With GGA-PBEsol, we obtain for polar orthorhombic (Pca21) Hf0.5Zr0.5O2 with Ge on 6.25% of the cation sites ((111) film at -1% biaxial strain, one quasi-random Hf15Zr15Ge2O64 cell, single domain, axis 1 the long one and 3 along the polarization as counted from fluorite) (remark: not checked against measurements) a piezoelectric tensor component e$_{33}$ of -1.91 C/m2, a piezoelectric tensor component e$_{31}$ of -2.20 C/m2, a piezoelectric tensor component e$_{32}$ of -1.95 C/m2, a piezoelectric tensor component e$_{15}$ of -0.39 C/m2 and a piezoelectric tensor component e$_{24}$ of 0.90 C/m2. With r2SCAN+rVV10, we obtain for polar Pca2₁ Hf$_{0.5}$Zr$_{0.5}$O$_2$ containing Sc on 6.25% of cation sites together with compensating O-site vacancies on 1.56% of O sites (Hf$_{15}$Zr$_{15}$Sc$_2$O$_{63}$ SQS (one configuration), (001) film, in-plane strain +2% biaxial, single domain, long axis labelled 1, polarization axis labelled 3 with its sense taken from the fluorite parent) (remark: not checked against measurements) a piezoelectric tensor component e$_{33}$ of -1.93 C/m2, a piezoelectric tensor component e$_{31}$ of -2.58 C/m2, a piezoelectric tensor component e$_{32}$ of -1.78 C/m2, a piezoelectric tensor component e$_{15}$ of -0.49 C/m2 and a piezoelectric tensor component e$_{24}$ of 0.49 C/m2. Calculations on Hf$_{0.5}$Zr$_{0.5}$O$_2$ in the polar orthorhombic Pca2_1 structure doped with Si at 6.25% of cation sites and containing uncompensated O vacancies at 1.56% of O sites (cell and ions relaxed to zero stress, single Hf$_{15}$Zr$_{15}$Si$_2$O$_{63}$ SQS cell, single-domain state, 1 along the long axis, 3 along P measured from the fluorite phase) with GGA-PBEsol (remark: not checked against measurements) yield a piezoelectric tensor component e$_{33}$ of -1.47 C/m2, a piezoelectric tensor component e$_{31}$ of -1.53 C/m2, a piezoelectric tensor component e$_{32}$ of -1.35 C/m2, a piezoelectric tensor component e$_{15}$ of -0.29 C/m2 and a piezoelectric tensor component e$_{24}$ of 0.78 C/m2. With GGA-PBEsol, we obtain for wurtzite GaN with Zn on 12.5% of the cation sites and compensating vacancies on 4.17% of the N sites (single-domain, fully relaxed Ga$_{42}$Zn$_6$N$_{46}$ supercell, one special quasi-random structure) (remark: not checked against measurements) a piezoelectric tensor component e$_{33}$ of 0.75 C/m2, a piezoelectric tensor component e$_{31}$ of -0.44 C/m2, a piezoelectric tensor component e$_{15}$ of -0.29 C/m2 and a piezoelectric modulus e$_{31}$,f of a laterally clamped film of -0.64 C/m2. Calculations on wurtzite AlN with Mg on 8.33% of the cation sites and Zr on 8.33% of the cation sites ((0001) film at +1% biaxial strain, one quasi-random Al40Mg4Zr4N48 cell, single domain) with GGA-PBEsol (remark: not checked against measurements) yield a piezoelectric tensor component e$_{33}$ of 2.28 C/m2, a piezoelectric tensor component e$_{31}$ of -0.66 C/m2, a piezoelectric tensor component e$_{15}$ of -0.27 C/m2 and a piezoelectric modulus e$_{31}$,f of a laterally clamped film of -1.69 C/m2. Calculations on polar Pca2₁ ZrO$_2$ containing Cd on 6.25% of cation sites together with compensating O-site vacancies on 3.12% of O sites (cell and ions relaxed to zero stress, single Zr$_{30}$Cd$_2$O$_{62}$ SQS cell, single-domain state, 1 along the long axis, 3 along P measured from the fluorite phase) with r²SCAN (remark: not checked against measurements) yield a piezoelectric tensor component e$_{33}$ of -1.05 C/m2, a piezoelectric tensor component e$_{31}$ of -1.35 C/m2, a piezoelectric tensor component e$_{32}$ of -1.67 C/m2, a piezoelectric tensor component e$_{15}$ of -0.18 C/m2 and a piezoelectric tensor component e$_{24}$ of 0.60 C/m2. With r2SCAN+rVV10, we obtain for wurtzite AlN with Sc on 25% of the cation sites ((0001) film at 0% biaxial strain, one quasi-random Al36Sc12N48 cell, single domain) (remark: not checked against measurements) a piezoelectric tensor component e$_{33}$ of 2.25 C/m2, a piezoelectric tensor component e$_{31}$ of -0.72 C/m2, a piezoelectric tensor component e$_{15}$ of -0.26 C/m2 and a piezoelectric modulus e$_{31}$,f of a laterally clamped film of -1.90 C/m2. With DFT-LDA, we obtain for Sc-doped wurtzite AlN with Sc on 27.1% of cation sites ((0001) layer biaxially strained by -1%, one quasi-random Al$_{35}$Sc$_{13}$N$_{48}$ structure, one polar domain) (remark: not checked against measurements) a piezoelectric tensor component e$_{33}$ of 2.14 C/m2, a piezoelectric tensor component e$_{31}$ of -0.79 C/m2, a piezoelectric tensor component e$_{15}$ of -0.36 C/m2 and a piezoelectric modulus e$_{31}$,f of a laterally clamped film of -1.98 C/m2. With r²SCAN, we obtain for polar orthorhombic (Pca21) Hf0.5Zr0.5O2 with Ga on 12.5% of the cation sites and Nb on 12.5% of the cation sites (stress-free, one quasi-random Hf12Zr12Ga4Nb4O64 cell, single domain, axis 1 the long one and 3 along the polarization as counted from fluorite) (remark: not checked against measurements; the polar phase is strongly distorted; functionals disagree widely) a piezoelectric tensor component e$_{33}$ of -3.68 C/m2. With GGA-PBEsol, we obtain for polar orthorhombic (Pca21) HfO2 with Y on 6.25% of the cation sites and compensating vacancies on 1.56% of the O sites ((111) film at +1% biaxial strain, one quasi-random Hf30Y2O63 cell, single domain, axis 1 the long one and 3 along the polarization as counted from fluorite) (remark: not checked against measurements) a piezoelectric tensor component e$_{33}$ of -1.16 C/m2, a piezoelectric tensor component e$_{31}$ of -1.62 C/m2, a piezoelectric tensor component e$_{32}$ of -1.38 C/m2, a piezoelectric tensor component e$_{15}$ of -0.25 C/m2 and a piezoelectric tensor component e$_{24}$ of 0.65 C/m2. Calculations on polar orthorhombic ZrO$_2$ with Ce substituting for 6.25% of the cations (Zr$_{30}$Ce$_2$O$_{64}$ SQS (one configuration), (111) film, in-plane strain -3% biaxial, single domain, long axis labelled 1, polarization axis labelled 3 with its sense taken from the fluorite parent) with GGA-PBEsol (remark: not checked against measurements) yield a piezoelectric tensor component e$_{33}$ of -2.84 C/m2, a piezoelectric tensor component e$_{31}$ of -1.01 C/m2, a piezoelectric tensor component e$_{32}$ of -2.29 C/m2, a piezoelectric tensor component e$_{15}$ of -0.06 C/m2 and a piezoelectric tensor component e$_{24}$ of 0.94 C/m2. With DFT-LDA, we obtain for wurtzite Al$_{0.75}$Sc$_{0.25}$N co-doped with Zn (4.17% of cation sites) and Si (4.17% of cation sites) (single-domain, fully relaxed Al$_{32}$Sc$_{12}$Si$_2$Zn$_2$N$_{48}$ supercell, one special quasi-random structure) (remark: not checked against measurements) a piezoelectric tensor component e$_{33}$ of 2.44 C/m2, a piezoelectric tensor component e$_{31}$ of -0.77 C/m2, a piezoelectric tensor component e$_{15}$ of -0.31 C/m2 and a piezoelectric modulus e$_{31}$,f of a laterally clamped film of -2.18 C/m2.